Computed values

We ran r2SCAN on a neutral V_Zr center in CaZrO₃ (calcium zirconate) in R3c (under zirconium-rich conditions) and found that its change of net moment is 0.0 μB.